Calculated properties

amorphous In-Ga oxide (In:Ga = 2:1), O atom (bonded to 3 In and 1 Ga; 2.97 Å from the defect) at interstitial H (charge -1; as a hydroxyl; nearest metals Ga at 2.6 Å, In at 2.7 Å, In at 2.7 Å, In at 2.8 Å and Ga at 3.0 Å) / LAK on r2SCAN geometries (remark: such values missed their lab check; a learned potential made the glass; it may ionize in a larger cell; metals trap two of the electrons, and in HSE06 such forms are almost never as stable as charge +1) / ¹⁷O NMR quadrupolar coupling parameter C_Q: -2.80 MHz
polar orthorhombic (Pca21) HfO2 with Gd on 12.5% of the cation sites and compensating vacancies on 3.12% of the O sites, (001) film at 0% biaxial strain, one quasi-random Hf28Gd4O62 cell, uniform polarization reversal with oxygen crossing the cation planes, through Pbcm / HSE06 on r2SCAN+rVV10 geometries (remark: 4f levels left out) / calculated E_gap (at the transition state): 4.84 eV